Zn7MgSe7Te (space group P3m1) by GGA-PBEsol -> calculated band gap 0.5 eV
GeIBr2 (space group C2/m), at 1 GPa by DD-r2SCANH -> calculated band gap 4.0 eV
Ba3 C3 N3 Rh1 (space group #176), uniaxial [11-20] strain of +0.8% by HSE -> calculated band gap 1.0 eV
S1 Se1 Ti1, isolated sheet, uniaxial ΔL/L0 = +4% along the in-plane direction orthogonal to a shortest lattice vector by HSE (remark: doubtful: the step to a band edge, which was taken from another method's bands, may not hold here) -> calculated band gap 0.0 eV
Ba3 Mg1 O9 Ta2 (space group #164), pressurized to 9 GPa by HLE17 -> calculated band gap 3.7 eV
Ca1 Ge1 O7 Si1 Ti1 (space group #1), in the CaZrSiGeO7 lattice by HSE -> calculated band gap 4.4 eV
Nb4 W5 (space group #139), uniaxial [110] strain of +1.2% by HSE03 -> calculated band gap 0.0 eV
Br2 Cs1 Na1 (space group #129) by HSE -> calculated band gap 5.1 eV
C1 N2 V2 W1 (space group #69), in the CrV2CN2 lattice by HSE -> calculated band gap 0.0 eV
1T-NbSe2 (space group P-3m1), +2.4% uniaxial strain along [11-20], other dimensions held by DFT-LDA -> calculated band gap 0.0 eV [experiment: unstrained NbSe2 (2H, P63/mmc): band gap 0 eV (a metal, no gap)]
C14H8S6 (space group #14), pressurized to 4 GPa by DD-RSH-CAM -> calculated band gap 1.8 eV
BiZnPTe (space group R-3m), +1% biaxial strain in the (0001) plane, other dimensions held by DFT-LDA -> calculated band gap 0.5 eV
Ir4 Mo1 Ni2 W5 (space group #8), (001)-plane biaxial strain: +2.4% by DFT-LDA -> calculated band gap 0.0 eV
Hf2FeIr2NiAl2 (space group P-4m2) by PBEsol+DMFT -> calculated band gap 0.0 eV
Ta2WFe (space group P4/mmm), no spin by r2SCAN-L -> calculated band gap 0.0 eV
scheelite HfGeO4, [110]–[001] shear strain: +6.75% by HSE -> calculated band gap 6.2 eV